[Boltzmann transport with scattering in proportion to the density of states (r²SCAN's bands fitted to HSE06's, with spin-orbit coupling)] CdGaSbTe [R3m], temperature: 300, bands: hse06, doping: 20: Seebeck coefficient with 10²⁰ holes per cm³ at 300 K, with scattering in proportion to the density of states = 33 μV/K